Relaxed structures from a DFT study of atomic I adsorbed on Ni/Si-terminated NiSi(111) precovered with 6.9 Cl per nm²

They can include metastable forms and reference structures, such as a clean host or a free molecule. Learned potentials proposed many of the starting structures, and made any amorphous part.

A slab (Cl8INi42Si48), relaxed in rev-vdW-DF2 with the first 51 atoms held:
99
Lattice="12.2077 0 0 -3.6401 9.4845 0 0 0 22.5" pbc="T T F"
Si 10.925 0.632 6
Si 5.643 3.794 6
Si 0.36 6.955 6
Ni 10.224 2.833 6.214
Ni 4.942 5.995 6.214
Ni -0.341 9.156 6.214
Si 5.426 0.475 6.349
Si 0.144 3.637 6.349
Si 7.069 6.798 6.349
Si 1.746 1.488 6.425
Si 8.671 4.65 6.425
Si 3.389 7.811 6.425
Ni 3.874 2.291 6.56
Ni -1.409 5.453 6.56
Ni 5.516 8.614 6.56
Si 8.455 1.331 6.774
Si 3.172 4.492 6.774
Si -2.11 7.654 6.774
Ni 6.365 2.25 7.511
Ni 1.083 5.412 7.511
Ni 8.008 8.573 7.511
Ni -0.119 1.743 7.78
Ni 6.806 4.905 7.78
Ni 1.523 8.066 7.78
Si 9.998 2.662 8.517
Si 4.716 5.824 8.517
Si -0.567 8.985 8.517
Ni 2.372 1.702 8.731
Ni 9.297 4.863 8.731
Ni 4.015 8.025 8.731
Si 6.102 0.357 8.942
Si 4.499 2.505 8.866
Si 0.82 3.518 8.942
Si -0.783 5.667 8.866
Si 7.745 6.68 8.942
Si 6.142 8.828 8.866
Ni 8.229 1.16 9.077
Ni 2.947 4.321 9.077
Ni -2.336 7.483 9.077
Si 0.603 0.2 9.291
Si 7.528 3.361 9.291
Si 2.246 6.522 9.291
Ni 10.721 1.119 10.028
Ni 5.438 4.28 10.028
Ni 0.156 7.441 10.028
Ni 4.236 0.612 10.297
Ni -1.046 3.773 10.297
Ni 5.879 6.934 10.297
Si 2.147 1.531 11.033
Si 9.072 4.692 11.033
Si 3.789 7.854 11.033
Ni 6.723 0.604 11.214
Ni 1.431 3.76 11.241
Ni 8.362 6.921 11.216
Si 8.856 1.393 11.414
Si 5.149 2.403 11.403
Si 3.566 4.552 11.411
Si -0.135 5.565 11.403
Si -1.716 7.713 11.409
Si 6.794 8.722 11.42
Ni 0.382 0.044 11.567
Ni 7.31 3.214 11.572
Ni 2.027 6.379 11.587
Si -0.334 2.241 11.789
Si 6.604 5.41 11.772
Si 1.329 8.573 11.76
Ni 3.288 2.624 12.849
Ni 9.686 3.109 12.778
Ni -2.001 5.793 12.84
Ni 4.411 6.268 12.763
Ni 4.935 8.953 12.845
Ni -0.855 9.423 12.762
Si 6.586 0.36 13.551
Ni 5.733 2.516 13.57
Si 1.271 3.468 13.586
Ni 0.451 5.637 13.573
Si 8.214 6.684 13.56
Ni 7.386 8.851 13.602
Ni 6.421 5.057 13.919
Ni 1.183 8.19 13.904
Si 0.894 0.069 13.961
Ni -0.518 1.902 13.962
Si 7.796 3.18 13.999
Si 2.522 6.266 14.008
Si -1.009 7.424 14.13
Si 9.505 1.112 14.173
Si 4.236 4.263 14.169
Si 4.22 0.965 14.263
Si -1.129 4.162 14.297
Si 5.838 7.309 14.274
Cl 7.506 4.266 15.891
Cl 2.297 7.391 15.878
Cl 8.948 1.161 16.212
Cl 3.834 4.298 16.24
Cl -1.406 7.51 16.193
Cl 4.156 0.979 16.338
I 0.543 1.244 16.275
Cl 5.7 7.341 16.344
Cl -1.396 4.275 16.35

A slab (Cl8INi42Si48), relaxed in rev-vdW-DF2 with the first 51 atoms held:
99
Lattice="12.2077 0 0 -3.6401 9.4845 0 0 0 22.5" pbc="T T F"
Si 10.925 0.632 6
Si 5.643 3.794 6
Si 0.36 6.955 6
Ni 10.224 2.833 6.214
Ni 4.942 5.995 6.214
Ni -0.341 9.156 6.214
Si 5.426 0.475 6.349
Si 0.144 3.637 6.349
Si 7.069 6.798 6.349
Si 1.746 1.488 6.425
Si 8.671 4.65 6.425
Si 3.389 7.811 6.425
Ni 3.874 2.291 6.56
Ni -1.409 5.453 6.56
Ni 5.516 8.614 6.56
Si 8.455 1.331 6.774
Si 3.172 4.492 6.774
Si -2.11 7.654 6.774
Ni 6.365 2.25 7.511
Ni 1.083 5.412 7.511
Ni 8.008 8.573 7.511
Ni -0.119 1.743 7.78
Ni 6.806 4.905 7.78
Ni 1.523 8.066 7.78
Si 9.998 2.662 8.517
Si 4.716 5.824 8.517
Si -0.567 8.985 8.517
Ni 2.372 1.702 8.731
Ni 9.297 4.863 8.731
Ni 4.015 8.025 8.731
Si 6.102 0.357 8.942
Si 4.499 2.505 8.866
Si 0.82 3.518 8.942
Si -0.783 5.667 8.866
Si 7.745 6.68 8.942
Si 6.142 8.828 8.866
Ni 8.229 1.16 9.077
Ni 2.947 4.321 9.077
Ni -2.336 7.483 9.077
Si 0.603 0.2 9.291
Si 7.528 3.361 9.291
Si 2.246 6.522 9.291
Ni 10.721 1.119 10.028
Ni 5.438 4.28 10.028
Ni 0.156 7.441 10.028
Ni 4.236 0.612 10.297
Ni -1.046 3.773 10.297
Ni 5.879 6.934 10.297
Si 2.147 1.531 11.033
Si 9.072 4.692 11.033
Si 3.789 7.854 11.033
Ni 6.722 0.603 11.213
Ni 1.438 3.762 11.23
Ni 8.359 6.923 11.225
Si 8.851 1.395 11.412
Si 5.151 2.402 11.416
Si 3.572 4.551 11.417
Si -0.132 5.566 11.402
Si -1.718 7.708 11.409
Si 6.792 8.726 11.401
Ni 0.387 0.053 11.575
Ni 7.308 3.213 11.575
Ni 2.031 6.385 11.597
Si -0.325 2.244 11.77
Si 6.597 5.406 11.78
Si 1.323 8.574 11.758
Ni 4.419 6.279 12.741
Ni 3.289 2.62 12.849
Ni 9.693 3.102 12.777
Ni -1.996 5.779 12.842
Ni 4.932 8.955 12.841
Ni -0.867 9.417 12.758
Si 6.584 0.364 13.552
Ni 5.729 2.514 13.598
Si 1.293 3.495 13.569
Ni 0.447 5.652 13.572
Si 8.213 6.66 13.563
Ni 7.384 8.825 13.568
Ni -0.473 1.869 13.92
Ni 6.412 5.049 13.933
Ni 1.178 8.173 13.893
Si 7.803 3.175 14.003
Si 2.534 6.21 14.019
Si -2.749 9.447 14.003
Si 9.538 1.102 14.149
Si 4.215 4.265 14.205
Si -1.025 7.413 14.155
Si 4.208 0.944 14.253
Si -1.086 4.128 14.277
Si 5.837 7.308 14.266
Cl 2.327 7.454 15.828
Cl 0.657 1.06 15.891
Cl 7.593 4.269 15.895
Cl 9.093 1.171 16.207
Cl -1.456 7.442 16.217
Cl 4.075 0.851 16.32
Cl -1.216 4.133 16.345
Cl 5.73 7.363 16.336
I 3.703 4.273 16.681

A slab (Cl8INi42Si48), relaxed in rev-vdW-DF2 with the first 51 atoms held:
99
Lattice="12.2077 0 0 -3.6401 9.4845 0 0 0 22.5" pbc="T T F"
Si 10.925 0.632 6
Si 5.643 3.794 6
Si 0.36 6.955 6
Ni 10.224 2.833 6.214
Ni 4.942 5.995 6.214
Ni -0.341 9.156 6.214
Si 5.426 0.475 6.349
Si 0.144 3.637 6.349
Si 7.069 6.798 6.349
Si 1.746 1.488 6.425
Si 8.671 4.65 6.425
Si 3.389 7.811 6.425
Ni 3.874 2.291 6.56
Ni -1.409 5.453 6.56
Ni 5.516 8.614 6.56
Si 8.455 1.331 6.774
Si 3.172 4.492 6.774
Si -2.11 7.654 6.774
Ni 6.365 2.25 7.511
Ni 1.083 5.412 7.511
Ni 8.008 8.573 7.511
Ni -0.119 1.743 7.78
Ni 6.806 4.905 7.78
Ni 1.523 8.066 7.78
Si 9.998 2.662 8.517
Si 4.716 5.824 8.517
Si -0.567 8.985 8.517
Ni 2.372 1.702 8.731
Ni 9.297 4.863 8.731
Ni 4.015 8.025 8.731
Si 6.102 0.357 8.942
Si 4.499 2.505 8.866
Si 0.82 3.518 8.942
Si -0.783 5.667 8.866
Si 7.745 6.68 8.942
Si 6.142 8.828 8.866
Ni 8.229 1.16 9.077
Ni 2.947 4.321 9.077
Ni -2.336 7.483 9.077
Si 0.603 0.2 9.291
Si 7.528 3.361 9.291
Si 2.246 6.522 9.291
Ni 10.721 1.119 10.028
Ni 5.438 4.28 10.028
Ni 0.156 7.441 10.028
Ni 4.236 0.612 10.297
Ni -1.046 3.773 10.297
Ni 5.879 6.934 10.297
Si 2.147 1.531 11.033
Si 9.072 4.692 11.033
Si 3.789 7.854 11.033
Ni 8.353 6.904 11.186
Ni 6.701 0.592 11.254
Ni 1.418 3.741 11.289
Si 8.841 1.377 11.389
Si 5.168 2.402 11.392
Si 3.566 4.529 11.398
Si -0.134 5.56 11.366
Si -1.727 7.691 11.4
Si 6.775 8.707 11.5
Ni -3.291 9.473 11.528
Ni 7.319 3.216 11.613
Ni 2.035 6.368 11.599
Si -0.34 2.213 11.794
Si 6.605 5.411 11.766
Si 1.354 8.556 11.758
Ni 9.743 3.155 12.666
Ni 4.431 6.256 12.717
Ni -0.772 9.4 12.663
Ni 3.315 2.596 12.815
Ni -2.004 5.794 12.815
Ni 4.871 8.936 12.886
Ni 0.446 5.617 13.509
Si 8.211 6.685 13.544
Ni 5.734 2.47 13.569
Si 0.985 0.346 13.742
Si 1.309 3.436 13.659
Ni 7.425 8.899 13.717
Si 9.465 1.211 13.945
Ni 6.468 4.998 13.899
Ni 1.266 8.13 13.923
Ni -0.522 1.968 14.021
Si 7.831 3.012 14.027
Si 2.544 6.044 13.987
Si -0.971 7.444 14.018
Si 6.741 0.439 14.172
Si 4.221 0.908 14.243
Si 4.264 4.211 14.201
Si -1.116 4.202 14.287
Si 5.844 7.265 14.251
Cl 7.624 4.174 15.859
Cl 2.116 7.083 15.87
Cl -1.64 7.656 16.005
I 10.842 0.857 16.235
Cl 3.624 0.983 16.228
Cl 7.057 0.497 16.287
Cl 3.983 4.195 16.291
Cl -1.285 4.441 16.347
Cl 5.576 7.191 16.311

A slab (Cl8Ni42Si48), relaxed in rev-vdW-DF2 with the first 51 atoms held:
98
Lattice="12.2077 0 0 -3.6401 9.4845 0 0 0 22.5" pbc="T T F"
Si 10.925 0.632 6
Si 5.643 3.794 6
Si 0.36 6.955 6
Ni 10.224 2.833 6.214
Ni 4.942 5.995 6.214
Ni -0.341 9.156 6.214
Si 5.426 0.475 6.349
Si 0.144 3.637 6.349
Si 7.069 6.798 6.349
Si 1.746 1.488 6.425
Si 8.671 4.65 6.425
Si 3.389 7.811 6.425
Ni 3.874 2.291 6.56
Ni -1.409 5.453 6.56
Ni 5.516 8.614 6.56
Si 8.455 1.331 6.774
Si 3.172 4.492 6.774
Si -2.11 7.654 6.774
Ni 6.365 2.25 7.511
Ni 1.083 5.412 7.511
Ni 8.008 8.573 7.511
Ni -0.119 1.743 7.78
Ni 6.806 4.905 7.78
Ni 1.523 8.066 7.78
Si 9.998 2.662 8.517
Si 4.716 5.824 8.517
Si -0.567 8.985 8.517
Ni 2.372 1.702 8.731
Ni 9.297 4.863 8.731
Ni 4.015 8.025 8.731
Si 6.102 0.357 8.942
Si 4.499 2.505 8.866
Si 0.82 3.518 8.942
Si -0.783 5.667 8.866
Si 7.745 6.68 8.942
Si 6.142 8.828 8.866
Ni 8.229 1.16 9.077
Ni 2.947 4.321 9.077
Ni -2.336 7.483 9.077
Si 0.603 0.2 9.291
Si 7.528 3.361 9.291
Si 2.246 6.522 9.291
Ni 10.721 1.119 10.028
Ni 5.438 4.28 10.028
Ni 0.156 7.441 10.028
Ni 4.236 0.612 10.297
Ni -1.046 3.773 10.297
Ni 5.879 6.934 10.297
Si 2.147 1.531 11.033
Si 9.072 4.692 11.033
Si 3.789 7.854 11.033
Ni 6.724 0.607 11.227
Ni 8.366 6.907 11.187
Ni 1.421 3.751 11.272
Si 8.86 1.379 11.419
Si 5.153 2.407 11.402
Si 3.566 4.553 11.416
Si -0.126 5.56 11.396
Si -1.709 7.691 11.419
Ni 0.395 0.001 11.538
Si 6.803 8.717 11.456
Ni 7.314 3.212 11.583
Ni 2.036 6.373 11.575
Si -0.33 2.212 11.777
Si 6.608 5.41 11.764
Si 1.34 8.57 11.764
Ni -0.842 9.415 12.727
Ni 3.299 2.629 12.833
Ni 9.692 3.11 12.753
Ni -1.998 5.788 12.833
Ni 4.416 6.27 12.779
Ni 4.935 8.95 12.862
Si 8.212 6.694 13.533
Si 6.573 0.342 13.569
Ni 5.73 2.495 13.583
Si 1.272 3.409 13.636
Ni 0.484 5.626 13.557
Ni 7.423 8.883 13.64
Si 0.906 0.29 13.873
Ni -0.561 1.936 13.95
Ni 6.44 5.05 13.906
Ni 1.164 8.212 13.92
Si 7.8 3.143 13.997
Si 2.531 6.328 14.012
Si -0.994 7.413 14.096
Si 9.506 1.098 14.198
Si 4.262 4.261 14.159
Si 4.166 0.981 14.274
Si -1.1 4.176 14.267
Si 5.861 7.319 14.28
Cl 7.596 4.296 15.858
Cl 2.256 7.429 15.907
Cl -1.605 7.54 16.105
Cl 3.831 4.326 16.221
Cl 3.823 1.004 16.316
Cl 9.043 1.174 16.257
Cl -1.22 4.132 16.339
Cl 5.697 7.323 16.346
